Calculated properties

A (01-12) slab of rhombohedral BaHf4S8 (R-3m) (outermost layer 2 S, subsurface 2 Hf) was studied in r2SCAN+rVV10, where its WF equals 4.60 eV.
A neutral molybdenum vacancy defect (v_Mo) in cubic MoZn6 (Fm-3m) (under molybdenum-rich conditions) was studied in r²SCAN (remark: ends as Zn on Mo's site beside a vacancy of Zn), where its unrelaxed formation energy E_f equals 1.99 eV.
A (11-3) slab of triclinic Tb6IrBr10 (P-1) (outermost layer 4 Br (out of Tb4IrBr10), subsurface Tb, Tb4IrBr6 (out of Tb4IrBr10) and Tb) was studied in r2SCAN+rVV10, where its mean in-plane tensile surface stress equals 0.0 N/m.
Within r²SCAN, a (100) slab of A15 V3Ir (Pm-3n) (outermost layer V, subsurface V2Ir and, on the other side, outermost layer V2Ir, subsurface V) is found to have an average surface energy of 3.17 J/m2 and an average of the principal surface stresses (mean of both faces, tension positive) of 2.9 N/m.